Calculated properties

| Compound | Space group | Case | Theory | Result |
|---|---|---|---|---|
| Pd<sub>3</sub>Cd | P6<sub>3</sub>/mmc, No. 194 | - | hybrid DFT (HSE06) | density of states within about 0.4 eV of the Fermi level 0.590 states/eV per atom |
| HfTiCu<sub>3</sub> | P4mm, No. 99 | superlattice period 1 + 1 | DFT (PBEsol) | density of states within about 0.4 eV of the Fermi level 0.515 states/eV per atom; spin polarisation near the Fermi level 1.98 %; largest spin moment on one atom 0.205 μB |